Computed values

CuNiLa2Ge2 [P-6m2]; DFT (r2SCAN); bulk resistivity × MFP, c direction 315.5 10⁻¹⁶ Ω m²
CoAlB [P4/nmm]; DFT (r2SCAN); bulk resistivity × MFP, c direction 11.07 10⁻¹⁶ Ω m²
Hf3N2 [R-3m], with the lattice vectors of Ti3N2; DFT (r2SCAN); bulk resistivity × MFP, c direction 15.49 10⁻¹⁶ Ω m²
LuGeS [P4/nmm]; DFT (r2SCAN); bulk resistivity × MFP, c direction 132.4 10⁻¹⁶ Ω m²
Pt3Si2 [P-3m1], with the lattice vectors of Ir3Si2; DFT (r2SCAN); bulk resistivity × MFP, c direction 7.932 10⁻¹⁶ Ω m²
AlNiHf4 [I422]; DFT (r2SCAN); bulk resistivity × MFP, c direction 13.27 10⁻¹⁶ Ω m²
SnCuMg2 [P4/mmm], with the lattice vectors of Mg2AuSn; DFT (r2SCAN); bulk resistivity × MFP, c direction 9.806 10⁻¹⁶ Ω m²
Au5Si [P-62m]; DFT (r2SCAN); bulk resistivity × MFP, c direction 9.289 10⁻¹⁶ Ω m²